r2SCAN+D3(BJ)-ATM+SOC predicts that Y2Sc4As3Te3 [P-1] (remark: doubtful: it includes the strain energy of another functional's geometry) has an energy relative to the composition-weighted average of Sc2AsTe and Y2AsTe in their R-3m forms of 16.02 meV/atom. LAK gives Ni12Sn3Sb [P4/mmm, No. 123] a mean density of states in a window of roughly ±0.4 eV centred on EF of 0.625 states/eV per atom. WC predicts that the Pb2CdS3(100) surface [Immm, No. 71] (d_slab = 8.0 Å) has an electron affinity (EA) of 3.40 eV. r²SCAN gives the tetragonal scheelite bismuth vanadate(101) surface [I41/a, No. 88] (d_slab = 9.3 Å) a valence band maximum below the vacuum level of 6.44 eV. r²SCAN predicts that Ni_Ru (site 1 of 4) in Ta3NbRu4 [P4/mmm, No. 123] (12.5% Ni doping) has a lattice constant a of 3.052 Å, a unit-cell edge length c of 26.89 Å, an average distance from the impurity site to the 13 nearest atoms of 2.810 Å and a change in average atomic volume of -1.138 %. GGA-PBEsol predicts that AlGaTiO5 [Cmc21, No. 36] has a hole effective mass (harmonic mean over directions) of 1.151 m0 and an energy relative to the composition-weighted average of Al2TiO5 and Ga2TiO5 in their Cmcm forms of 3.733 meV/atom. GGA-PBEsol gives the CrIrCo2(001) surface [Cmcm, No. 63] (d_slab = 4.0 Å) (remark: doubtful) a mean distance to the closest neighbouring atom of 2.393 Å, a distance between the top and bottom atomic planes of the slab of 1.977 Å and a minimum interatomic distance of 2.391 Å. GGA-PBEsol predicts that neutral V_Sb (site 1 of 4) in Ga5Al2Sb7 [P1, No. 1] (28-atom supercell, referenced to the pure elements) has a defect formation enthalpy ΔHf of 3.00 eV. LDA predicts that Cr5B6 [Cmmm, No. 65] has a mean density of states in a window of roughly ±0.4 eV centred on EF of 0.658 states/eV per atom. GGA-PBEsol predicts that Sc8Sn3GeSe4 [R-3m, No. 166] has a heat of formation of -1.16 eV/atom. r²SCAN gives In substituting for Ga in Zr3Ru4Ga [R-3m] (1 in 4) a mean density of states in a window of roughly ±0.4 eV centred on EF of 0.384 states/eV per atom. GGA-PBEsol gives the (11-20) surface of K5AuP2 [R-3m] (13.9 Å film) a mean distance to the closest neighbouring atom of 2.910 Å, a distance between the top and bottom atomic planes of the slab of 12.03 Å and a minimum interatomic distance of 2.379 Å. r²SCAN gives neutral He_i in Zn3Ga3Al [R-3, No. 148] (supercell of 28 atoms) a mean density of states in a window of roughly ±0.4 eV centred on EF of 0.267 states/eV per atom. MACE-MPA-0+D3(BJ) (machine-learned potential) predicts that neutral Zn_i in Zn4SSe3 [P-43m, No. 215] (32-atom supercell, referenced to the pure elements) has a defect formation enthalpy ΔHf of 1.91 eV. GGA-PBEsol predicts that Ti2MoAl [P4/mmm, No. 123] has a mean density of states in a window of roughly ±0.2 eV centred on EF of 0.660 states/eV per atom, a mean Fermi velocity ⟨vF⟩ of 3.559 10⁵ m/s, a polycrystalline shear modulus in the Voigt-Reuss-Hill approximation of 61.93 GPa, a VRH Young's modulus of 162.8 GPa, an elastic stiffness constant C11 of 241.1 GPa and an elastic stiffness constant C12 of 113.1 GPa. HSE gives LaAg3Al [I4mm, No. 107] (remark: doubtful: it includes the strain energy of another functional's geometry) a heat of formation of -0.24 eV/atom. r²SCAN gives the SrAg2AlSe4(001) surface [I222, No. 23] (d_slab = 3.9 Å) a surface energy of 0.44 J m⁻². GGA-PBEsol gives Mg6GaAl [P4/mmm, No. 123] a mean density of states in a window of roughly ±0.4 eV centred on EF of 0.413 states/eV per atom. r²SCAN predicts that FeRu4CoAl6 [Amm2] (remark: not the ground state) has a volumetric mass density of 7.307 g cm⁻³, a mean distance to the closest neighbouring atom of 2.514 Å, a lattice constant a of 5.958 Å, a b-axis length of 4.140 Å, a unit-cell edge length c of 12.55 Å and an average nearest-neighbor distance around Fe (CN = 8) of 2.618 Å. r²SCAN predicts that Sc7MoN8 [Fmmm, No. 69] (near pair) has a shortest Mo–Mo distance of 2.695 Å. GGA-PBEsol gives the (101) surface of CrPt [P4/mmm] (13.0 Å film) (remark: not the ground state; doubtful: the cells may be in different spin or electronic states, so their differences needn't come from the stated change) a spin polarization near the Fermi level of 2.09 % and a maximum site-projected spin moment of 2.365 μB. GGA-PBEsol predicts that a neutral Ba vacancy (site 2 of 2) in Ba6NO3F2 [C2/m] (36-atom cell) has a mean density of states in a window of roughly ±0.4 eV centred on EF of 0.137 states/eV per atom. vdW-DF-cx predicts that the BaZn(110) surface [Pm-3m, No. 221] (d_slab = 16.9 Å) has a theoretical energy band gap of 0.00 eV. PBEsol+D3(BJ) gives the (001) face of ZnAs2 (zinc diarsenide) [P43212, No. 96] (d_slab = 19.3 Å) (remark: doubtful: it includes the strain energy of another functional's geometry) a surface energy of 0.65 J m⁻². HSE predicts that Li substituting for Ag in YbAg2Si2 [I4/mmm] (1 in 10) has a mean density of states in a window of roughly ±0.4 eV centred on EF of 0.275 states/eV per atom. AM05 gives neutral Rh_Al (site 2 of 8) in IrRh2Al8 [P1, No. 1] (supercell of 33 atoms) a mean density of states in a window of roughly ±0.4 eV centred on EF of 0.322 states/eV per atom. vdW-DF3-opt2 predicts that Cd_Ag in AgGa2Se4 [P-42m, No. 111] (substituted fraction x = 1/4) has a mean density of states in a window of roughly ±0.4 eV centred on EF of 0.397 states/eV per atom. HSE gives Al4Co4Ni4Cu3Ag [Immm, No. 71] a mean density of states in a window of roughly ±0.4 eV centred on EF of 0.327 states/eV per atom, a spin polarization near the Fermi level of -6.16 % and a maximum site-projected spin moment of 1.906 μB. PBEsol+DMFT gives the (100) face of FeSO4 (ferrous sulfate) [Pmn21, No. 31] (d_slab = 5.9 Å) (remark: not the ground state) a largest paramagnetic-state d-shell local moment at long times of 3.886 μB and a maximum instantaneous local moment of a d shell of 3.901 μB. HSE predicts that NaCuAgPS4 [I-4, No. 82] has a heat of formation of -0.56 eV/atom. rev-vdW-DF2 predicts that ZrNbRu2 [Fm-3m, No. 225] has a mean density of states in a window of roughly ±0.2 eV centred on EF of 0.982 states/eV per atom and a mean Fermi velocity ⟨vF⟩ of 3.461 10⁵ m/s. GGA-PBEsol gives neutral P_In (next to 4 As) in In2Al5P2As5 [Cm, No. 8] (supercell of 42 atoms) a theoretical largest eigenvalue gap in the neighborhood of the Fermi level of 0.567 eV and a theoretical electronic gap between occupied and empty levels of 0.313 eV.